Calculated properties

At the PBEsol level, neutral interstitial copper in hexagonal HfCu2Al (#194) (32-atom cell) shows a mean density of states in a window of roughly ±0.4 eV centred on E_F of 0.342 states/eV per atom.
According to SevenNet-0 (machine-learned potential), Sr substituting for Y in M'-YTaO4 (P2/c) (1 in 4) has a ΔE_sub of 3.4 eV.
According to HSEsol, the (1 1 0) facet of cubic thallium hexafluorogermanate (Tl2GeF6) (#225) (6.0 Å film) has a calculated min. direct gap of 6.133 eV.
According to vdW-DF-C09, a neutral zinc vacancy (site 4 of 5) in orthorhombic CdZn7Se2Te6 (#25) (32-atom cell, from the pure elements) (remark: doubtful: it includes the strain energy of another functional's geometry) has a defect formation enthalpy ΔH_f of 2.2 eV.
According to HSE06, the (0001) facet of trigonal Fe2Al (#164) (5.1 Å film) has a magnetic moment per atom of 1.8 μB/atom.
At the r2SCAN+rVV10 level, indium-site lead in hexagonal yttrium indium oxide (#185) (1 in 6) shows a net spin magnetization integrated over the cell of 0.966 Bohr magnetons and a largest atomic spin magnetic moment of 0.195 Bohr magnetons.
According to r2SCAN, monoclinic CsRbBi2S4 (#5) has a shortest interatomic contact of 2.539 Å.
At the PBEsol level, indium-site tin (next to 4 Ga and 8 In) in tetragonal In6GaBi (#123) (1 in 24) shows a unit-cell edge length a of 4.645 Å, a lattice constant c of 9.505 Å, a ⟨d⟩ from the doped site to its 12 NNs of 3.247 Å and a relative change in mean atomic volume of 0.545 %.
At the PBEsol+DMFT level, silicon-site cadmium in A15 trimolybdenum silicide (#223) (25% Cd) shows a max. long-lived d moment (PM state) of 0.081 Bohr magnetons and a highest instantaneous on-site magnetic moment of the d electrons of 1.750 Bohr magnetons.
According to WC, the (1 1 0) facet of tetragonal HfPd4Zn5 (#123) (8.7 Å film) has a WF of 4.4 eV.
At the PBEsol level, a neutral gallium vacancy (site 2 of 2) in orthorhombic Ga2NAs (#26) (32-atom cell, from the pure elements) shows a defect formation enthalpy ΔH_f of 2.5 eV.
At the vdW-DF-cx level, neutral antimony on the phosphorus site (site 4 of 4) in triclinic In7P4Sb3 (#1) (28-atom cell, from the pure elements) shows a defect formation enthalpy ΔH_f of 0.3 eV.
According to r2SCAN+D3(BJ)+SOC, neutral gallium on the platinum site (4-fold site) in tetragonal Sr2IrPt3Ga4 (#115) (30-atom cell) has a mean density of states in a window of roughly ±0.4 eV centred on E_F of 0.443 states/eV per atom.
At the r2SCAN+SOC level, zirconium-site zinc in hexagonal Zr3O (#182) (1 in 18) shows a ΔE_sub of 1.0 eV.
At the PBEsol level, a (001) film of AuSn4 (about 10 Å thick) shows a unit-cell edge length a of 6.488 Å, a b lattice parameter of 11.77 Å, an average nearest-neighbor distance of 2.776 Å and a separation of the outermost nuclei along the surface normal of 8.709 Å.
According to BEEF-vdW, P substituting for S (6-fold site) in Nb3S4 (P63/m) (1 in 16) (remark: doubtful: it includes the strain energy of another functional's geometry) has a ΔE_sub of 0.5 eV.
According to HSE06+D3(BJ), sulfur-site antimony in hexagonal gallium(II) sulfide (1 in 16) has a calculated gap between the highest occupied and lowest unoccupied levels of 0.000 eV.
At the LAK level, cubic Mg4SeO3 (#221) shows an electron band mass of 0.30 m0.
According to r2SCAN, hexagonal BaPd2Ge (#194) has a mean density of states in a window of roughly ±0.4 eV centred on E_F of 0.540 states/eV per atom.
At the rVV10 level, a neutral copper vacancy in monoclinic CuAuF5 (#15) (28-atom cell) shows a calculated largest energy gap near the Fermi level of 0.978 eV and a calculated gap between the highest occupied and lowest unoccupied levels of 0.177 eV.
At the optPBE-vdW level, the (1 1 0) facet of tetragonal Mo5Pt4 (#139) (5.9 Å film) shows a WF of 4.7 eV.
According to TM, the (1 0 0) facet of tetragonal NbNiSi2 (#129) (3.5 Å film) has a largest atomic spin magnetic moment of 0.000 Bohr magnetons.
At the AM05 level, a neutral oxygen vacancy (next to 1 Ge, 1 Hf and 1 Si) in orthorhombic HfGeSi2O8 (#71) (36-atom cell, from the pure elements) (remark: doubtful: it includes the strain energy of another functional's geometry) shows a defect formation enthalpy ΔH_f of 4.1 eV.
According to r2SCAN+SOC, the (10-11) facet of rhombohedral Ta12Cr (#166) (9.2 Å film) has a WF of 4.1 eV.